Simulation summary

Formula & Space group & System & Functional & Computed min. direct gap [eV] \\
\hline
ordered Sn$_{0.5}$Ge$_{0.5}$Te & Pm & +1% equibiaxial strain in (001) & GGA-PBE & 0.171 \\